DFT results

We ran HSE06 hybrid DFT on V2Ru in P4/mmm (remark: without LO-TO splitting) and found that its highest Γ-point phonon frequency is 356 cm-1.